Calculated properties

Formula & Symmetry & System & Method & Remark & Result & measured \\
\hline
NbWSe4 & P-6m2 & substitutional In on the W site (In(W)), 1 of 4 replaced & LDA & doubtful & density of states within about 0.4 eV of the Fermi energy 0.659 states/eV per atom & - \\
WIrO4 & Cmmm & (100) surface, 9.8 Å film & PBE & doubtful: it includes the strain energy of another functional's geometry & surface energy per unit area 1.7 J/m2 & - \\
AgAuNi4Sn4 & Pm & As substituting for Sn (site 2 of 4), 12.5% As & r²SCAN & - & density of states within about 0.4 eV of the Fermi energy 0.371 states/eV per atom & - \\
indium(I) chloride & Cmcm & (0 0 1) slab, t_film = 6.7 Å & PBE & - & conduction band minimum below the vacuum level 3.1 eV & - \\
NbWS2Te2 & Cm & two-dimensional crystal, 2-layer & LDA & - & density of states within about 0.2 eV of the Fermi energy 0.663 states/eV per atom & - \\
Hg2ZnTe2S & Cm & - & PBE & - & aggregate shear-wave velocity VS 1.562 km s⁻¹; elastic-constant Debye temperature TD 166.4 K & - \\
Sr2RuNbO6 & I4/m & neutral Sr-site vacancy (V(Sr)), 30-atom cell, μi = μi(pure element) & SevenNet-0 (machine-learned potential) & - & formation enthalpy 4.4 eV & - \\
magnesia & Fm-3m & substitutional F on the O site (F(O)), 1 of 16 replaced & r2SCAN0 & doubtful: the moment doesn't fit the electron count, so bands are partly filled on this k-mesh & calculated maximum gap around the Fermi energy 6.040 eV; calculated HOMO-LUMO gap 0.000 eV; M_tot per cell 0.750 Bohr magnetons; largest on-site spin moment 0.018 Bohr magnetons & undoped MgO (magnesia, Fm-3m): band gap = 7.8 eV \\